Calculated properties

- BeCd3TeS3 (R3m): hybrid DFT (HSE06) calculated smallest direct gap 2.049 eV